{"formula": "the reaction RuCl2(CO)3* → RuCl(CO)3* + Cl* on Ru(0001) precovered with 3.9 Cl per nm²", "case": "1.02 nm² cell", "xc": "harmonic transition-state theory on rev-vdW-DF2", "remark": "this method missed its lab check on clean surfaces' barriers; any barrier to entering the layer is left out; may be too fast, as any rise to the separated fragments isn't counted", "log10 of the reactive sticking coefficient at 300 °C, neglecting site blocking by the layer": 0.0}
{"formula": "reaction Rh(EtCp)(cod)* → Rh(cyclo[C(CHCH3)CHCHCHCH])(cod)* + H* on Rh(211)", "case": "cod: 1,5-cyclooctadiene", "xc": "harmonic transition-state theory on optB88-vdW//rev-vdW-DF2", "remark": "the same calculation in rev-vdW-DF2 missed its lab check on barriers", "log10 of the reaction probability per incident gas molecule at 300 °C": 0.0}
{"formula": "the reaction H2O* → OH* + H* on Mo(110) precovered with 1.7 C6H6 per nm²", "case": "1.75 nm² cell", "xc": "harmonic transition-state theory on optB88-vdW//rev-vdW-DF2", "remark": "the same calculation in rev-vdW-DF2 missed its lab check on clean surfaces' barriers; any barrier to entering the layer is left out", "log10 of the reactive sticking coefficient at 300 °C, neglecting site blocking by the layer": -0.2}
{"formula": "reaction Ir(EtCp)(CO)2* → Ir(EtCp)(CO)* + CO* on Ir(111) precovered with 1.9 (EtCp) per nm²", "case": "A = 1.61 nm²", "xc": "harmonic transition-state theory on optB88-vdW//rev-vdW-DF2", "remark": "the same calculation in rev-vdW-DF2 missed its lab check on clean surfaces' barriers; may be too fast, as any rise to the separated fragments isn't counted", "log10 of the reactive sticking coefficient at 300 °C, neglecting site blocking by the layer": 0.0}
{"formula": "decomposition of SiH3N(CH3)2* to N(CH3)2* + SiH3* on Cp-covered Co/Si-terminated CoSi(100) at 1.9 Cp/nm²", "case": "A = 1.56 nm²", "xc": "harmonic transition-state theory on r2SCAN+rVV10//rev-vdW-DF2", "remark": "the same calculation in rev-vdW-DF2 missed its lab check on clean surfaces' barriers; the slab's lower magnetic state isn't used; may be too fast, as any rise to the separated fragments isn't counted", "log10 of the reactive sticking coefficient at 300 °C, neglecting site blocking by the layer": 0.0}
{"formula": "the reaction Al(CH3CH(CH2)CH3)3* → Al(CH3CH(CH2)CH3)2* + CH3CH(CH2)CH3* on Al/Sc-terminated Al3Sc(111) precovered with 15.3 Al per nm²", "case": "2.03 nm² cell", "xc": "harmonic transition-state theory on rev-vdW-DF2", "remark": "this method missed its lab check on clean surfaces' barriers; the surface itself rearranges; the layer rearranges into a higher form than its reference, and a lower one may exist; no saddle, as the path falls straight to the products; may be too fast, as any rise to the separated fragments isn't counted", "log10 of the reaction probability per incident gas molecule at 300 °C": 0.0}
{"formula": "the reaction RhCl3* → RhCl2* + Cl* on Si-terminated MnP-type RhSi(011) (axes b < a < c) precovered with 15.2 H per nm²", "case": "1.58 nm² cell", "xc": "harmonic transition-state theory on rev-vdW-DF2", "remark": "this method missed its lab check on clean surfaces' barriers; the saddle has no imaginary mode on a rigid slab; may be too fast, as any rise to the separated fragments isn't counted", "log10 of the reactive sticking coefficient at 300 °C, neglecting site blocking by the layer": 0.0}
{"formula": "the reaction SiH2Cl2* → SiHCl2* + H* on Si-terminated C54-TiSi2(111) precovered with 10.3 CH3 per nm²", "case": "1.36 nm² cell", "xc": "harmonic transition-state theory on RPBE//rev-vdW-DF2", "remark": "the layer has a lower arrangement that the search missed; the surface itself rearranges; counts from the reactant's rearranged layer; may include a further rebuilding of the surface; the barrier may be too low, as DFT didn't follow the whole path", "log10 of the reactive sticking coefficient at 300 °C, neglecting site blocking by the layer": -26.0}
{"formula": "reaction Co(iPr-dad)2* → Co(CH3CH(CH3)NCHCNCH(CH3)CH3)(iPr-dad)* + H* on Si-terminated CoSi2(111) precovered with 5.4 Cl per nm²", "case": "1.49 nm² cell, iPr-dad: 1,4-diisopropyl-1,4-diazabutadiene", "xc": "harmonic transition-state theory on RPBE//rev-vdW-DF2", "remark": "the barrier may be too high, as the path starts above the reactants' lowest state; any barrier to entering the layer is left out; may be too fast, as any rise to the separated fragments isn't counted", "log10 of the reactive sticking coefficient at 300 °C, neglecting site blocking by the layer": -18.2}
{"formula": "elementary step MoO2Br2* → MoOBr2* + O* on the Si termination of Mo3Si(110) at 17.7 nm⁻² Mo precoverage", "case": "A = 1.35 nm²", "xc": "harmonic transition-state theory on optB88-vdW//rev-vdW-DF2", "remark": "the same calculation in rev-vdW-DF2 missed its lab check on clean surfaces' barriers; the barrier may be too high, as the path starts above the reactants' lowest state; may be too fast, as any rise to the separated fragments isn't counted", "log10 of the reaction probability per incident gas molecule at 300 °C": 0.0}
{"formula": "CH3CHCH2* scission to CH2CHCH2* + H* on Si-terminated IrSi (011) (axis convention b < a < c) precovered by 5.1 Cl nm⁻²", "case": "A = 1.57 nm²", "xc": "harmonic transition-state theory on rev-vdW-DF2", "remark": "this method missed its lab check on clean surfaces' barriers; the layer rearranges into a higher form than its reference, and a lower one may exist; any barrier to entering the layer is left out", "log10 of the reactive sticking coefficient at 300 °C, neglecting site blocking by the layer": -3.6}